With HSE06 hybrid DFT, we obtain for NiScRhO5 in P2_1/c a theoretical E_g of 1.18 eV.